First-principles data

At the PET-OMAD-S+D3(BJ) (machine-learned potential) level, ordered KAlSe0.5S1.5 [Cm] shows a Debye temperature (elastic) of 424.0 K. At the GGA-PBEsol level, ordered In0.5Ga0.5P [P3m1] ((3+3) SL) shows a Debye temperature (elastic) of 344.6 K. According to GGA-PBEsol, AgAu8InLa2 [P-4m2] ((1+1) SL) has a Debye temperature (elastic) of 153.5 K. According to PET-OMat-S (machine-learned potential), Mn3RhTi2Zr2 [P4mm] ((2+2) SL) (remark: doubtful: it relaxed to a cell whose proportions differ from the given one's by over 8%) has a Debye temperature (elastic) of 361.4 K. According to GGA-PBEsol, PdPtB [P2/m] (2 + 2 superlattice) has a Debye temperature (elastic) of 273.8 K. At the GGA-PBEsol level, C2TaZr [R-3m] ((1+1) SL) shows a Debye temperature (elastic) of 645.8 K. According to PET-MAD-S 1.6 (machine-learned potential), ScTaIr2Sb2 [Pmn21] has a Debye temperature (elastic) of 282.8 K. At the Stillinger-Weber (force field) level, Hg4SSe4TeZn2 [Cm] ((1+1) SL) shows a Debye temperature (elastic) of 196.3 K.